| Formula | Symmetry | System | Functional | Remark | Result |
|---|---|---|---|---|---|
| FHMgO | Pnma | - | DFT (r2SCAN) | - | ε<sub>s</sub> 5.9 |
| B<sub>6</sub>Ba<sub>7</sub>O<sub>18</sub>Pd | R-3 | holes in the valence band | r²SCAN + SOC | The holes are so heavy that they may hop rather than move in bands, which the calculation assumes | peak τ-scaled power factor σS²/τ at room temperature 5.9 ×10¹⁰ W/(m K² s); peak τ-scaled power factor σS²/τ at 600 K 6.1 ×10¹⁰ W/(m K² s); peak τ-scaled power factor σS²/τ at 900 K 6.0 ×10¹⁰ W/(m K² s) |
| elpasolite Cs<sub>2</sub>F<sub>6</sub>NaY | - | free carriers (electrons) | HSE06 + SOC | - | peak τ-scaled power factor σS²/τ at room temperature 2.8 ×10¹⁰ W/(m K² s); peak τ-scaled power factor σS²/τ at 600 K 7.7 ×10¹⁰ W/(m K² s); peak τ-scaled power factor σS²/τ at 900 K 15 ×10¹⁰ W/(m K² s) |
| Ba6Mg7F26 | Immm | - | DFT (r2SCAN) | - | ε<sub>s</sub> 10.8 |
| P-Cu<sub>2</sub>MoS<sub>4</sub> | - | - | r²SCAN+rVV10 | - | phonon contribution to the Helmholtz free energy (T = 50 K) 42 meV atom⁻¹; phonon contribution to the Helmholtz free energy (T = 100 K) 39 meV atom⁻¹; phonon contribution to the Helmholtz free energy (T = 200 K) 23 meV atom⁻¹; phonon contribution to the Helmholtz free energy (T = 298 K) -2 meV atom⁻¹; phonon contribution to the Helmholtz free energy (T = 600 K) -120 meV atom⁻¹; phonon contribution to the Helmholtz free energy (T = 1000 K) -335 meV atom⁻¹ |
| Ag<sub>5</sub>BiF<sub>8</sub> | I-4m2 | - | r²SCAN + SOC | The holes are so heavy that they may hop rather than move in bands, which the calculation assumes | undoped electrical conductivity over relaxation time along the a axis at 900 K 0.00028 ×10¹⁸ per Ω m s; σ<sub>cc</sub>/τ at zero doping and T = 900 K 0.00016 ×10¹⁸ per Ω m s |
| Zn2InTaN4 | Pmn21 | holes | r²SCAN + SOC | - | Seebeck coefficient (1e+18 cm⁻³ doping, 900 K) 752 μV/K; Seebeck coefficient (1e+19 cm⁻³ doping, 900 K) 554 μV/K; Seebeck coefficient (1e+20 cm⁻³ doping, 900 K) 359 μV/K; Seebeck coefficient (1e+21 cm⁻³ doping, 900 K) 182 μV/K |
| CaF<sub>6</sub>Rh | R-3 | - | DFT (r2SCAN) | - | specific heat c at room temperature 0.658 J/(g K) |
| β-BrHfN | - | holes in the valence band | HSE06 + SOC | - | Seebeck coefficient (1e+18 cm⁻³ doping, 300 K) 511 μV/K; Seebeck coefficient (1e+19 cm⁻³ doping, 300 K) 315 μV/K; Seebeck coefficient (1e+20 cm⁻³ doping, 300 K) 134 μV/K; Seebeck coefficient (1e+21 cm⁻³ doping, 300 K) 32 μV/K |
| B<sub>6</sub>P | R-3m | holes in the valence band | HSE06 + SOC | - | peak τ-scaled power factor σS²/τ at room temperature 25 ×10¹⁰ W/(m K² s); peak τ-scaled power factor σS²/τ at 600 K 62 ×10¹⁰ W/(m K² s); peak τ-scaled power factor σS²/τ at 900 K 97 ×10¹⁰ W/(m K² s) |
| BaBi<sub>2</sub>Zn | I4/mmm | - | r²SCAN + SOC | The undoped crystal's own electrons and holes change the coefficient by 10 μV/K or more up to 10²⁰ per cm³ at 300 K, up to 10²¹ at 600 K and up to 10²¹ at 900 K, and the second set's often at heavier doping and lower temperature too. Those values, of which some even have their sign reversed, hang on the overlap, and on giving electrons and holes the same relaxation time. r2SCAN can close a real gap. HSE06 gives these bands no gap | intrinsic carrier density at room temperature 1.8e+20 cm^-3; intrinsic carrier density at 600 K 2.8e+20 cm^-3; intrinsic carrier density at 900 K 4.1e+20 cm^-3 |
| chalcopyrite CaGeN<sub>2</sub> | - | free carriers (electrons) | HSE06 + SOC | - | Seebeck coefficient (1e+18 cm⁻³ doping, 300 K) -342 μV/K; Seebeck coefficient (1e+19 cm⁻³ doping, 300 K) -158 μV/K; Seebeck coefficient (1e+20 cm⁻³ doping, 300 K) -44 μV/K |
| Mg3Te2Se | Cc | - | r²SCAN+rVV10 | - | average phonon frequency of the Mg atoms 234 cm-1; average phonon frequency of the Te atoms 95 cm-1; average phonon frequency of the Se atoms 131 cm-1 |
| SSe<sub>2</sub>Zn<sub>3</sub> | Cc | at 300 kelvin | DFT (r2SCAN) | - | a-axis phonon thermal conductivity κ<sub>ph</sub> 15 W/m-K; κ<sub>L</sub>,b 14 W/m-K; lattice part of the thermal conductivity along c 15 W/m-K |
| BCa<sub>3</sub>N<sub>3</sub> | P4/mmm | holes in the valence band | r²SCAN + SOC | The undoped crystal's own electrons and holes change the coefficient by 10 μV/K or more up to 10¹⁸ per cm³ at 900 K, and the second set's often at heavier doping and lower temperature too. Those values hang on the gap, and on giving electrons and holes the same relaxation time. r2SCAN usually makes a gap too narrow. HSE06 gives these bands a gap of 1.32 eV | Seebeck coefficient (1e+18 cm⁻³ doping, 900 K) 375 μV/K; Seebeck coefficient (1e+19 cm⁻³ doping, 900 K) 494 μV/K; Seebeck coefficient (1e+20 cm⁻³ doping, 900 K) 302 μV/K; Seebeck coefficient (1e+21 cm⁻³ doping, 900 K) 110 μV/K |
| cubic YOF | F-43m | at 300 K | DFT (r2SCAN) | - | wavenumber below which vibrational modes carry 50% of the heat current 106 cm-1; wavenumber below which vibrational modes carry 90% of the heat current 312 cm-1 |
| As<sub>3</sub>PRu<sub>2</sub> | Pm | - | r²SCAN + SOC | The undoped crystal's own electrons and holes change the coefficient by 10 μV/K or more up to 10¹⁸ per cm³ at 600 K and up to 10²⁰ at 900 K, and the second set's often at heavier doping and lower temperature too. Those values hang on the gap, and on giving electrons and holes the same relaxation time. r2SCAN usually makes a gap too narrow. HSE06 gives these bands a gap of 0.84 eV | intrinsic electrical conductivity in the most conductive direction divided by the relaxation time at room temperature 0.00035 ×10¹⁸ per Ω m s; intrinsic electrical conductivity in the most conductive direction divided by the relaxation time at 600 K 0.098 ×10¹⁸ per Ω m s; intrinsic electrical conductivity in the most conductive direction divided by the relaxation time at 900 K 0.85 ×10¹⁸ per Ω m s; second-highest principal conductivity over scattering time at room temperature without doping 0.00025 ×10¹⁸ per Ω m s; second-highest principal conductivity over scattering time at 600 K without doping 0.076 ×10¹⁸ per Ω m s; second-highest principal conductivity over scattering time at 900 K without doping 0.74 ×10¹⁸ per Ω m s |
| HoPtSb | F-43m | - | hybrid DFT (HSE06) | - | ε<sub>∞</sub> 15.8; refractive index n 3.97; birefringence Δn 0.000; below-gap reflectance 0.357; electronic polarisability 13.9 Å³ per formula unit |
| BaF<sub>2</sub>Fe<sub>2</sub>O<sub>7</sub>P<sub>2</sub> | Pmmn | - | hybrid DFT (HSE06) | - | ε<sub>∞</sub> 2.66; refractive index n 1.63; birefringence Δn 0.023; below-gap reflectance 0.058; electronic polarisability 16.0 Å³ per formula unit |
| S<sub>9</sub>Sb<sub>8</sub>Se<sub>3</sub> | P-1 | - | r²SCAN+rVV10 | - | average phonon frequency of the Sb atoms 102 cm-1; average phonon frequency of the Se atoms 135 cm-1; average phonon frequency of the S atoms 209 cm-1 |
| Y2CuAuO4 | P-6m2 | - | DFT (r2SCAN) | - | formation enthalpy -2.52 eV per atom |
| Ag<sub>2</sub>HgSSe<sub>3</sub>Si | Cm | - | r²SCAN+rVV10 | - | average phonon frequency of the Ag atoms 71 cm-1; average phonon frequency of the Hg atoms 55 cm-1; average phonon frequency of the Si atoms 356 cm-1; average phonon frequency of the Se atoms 150 cm-1; average phonon frequency of the S atoms 254 cm-1 |
| O<sub>3</sub>Pb<sub>2</sub> | P2<sub>1</sub>/c | - | DFT (r2SCAN) | - | peak center of the strongest Raman line 527 cm-1; area % of the strongest Raman peak 33; absolute Raman scattering efficiency of the strongest line 3200 ×10⁻⁹ per cm per sr; Raman efficiency (total) 9900 ×10⁻⁹ per cm per sr; mean optical dielectric constant 6.52 |
| Bi<sub>3</sub>O<sub>6</sub>Y | R-3 | - | DFT (r2SCAN) | - | energy above the ground-state hull 88 meV atom⁻¹; cohesive energy 4.66 eV per atom; D<sub>calc</sub> 7.79 g cm⁻³; formation energy per atom including spin-orbit coupling -1.728 eV per atom |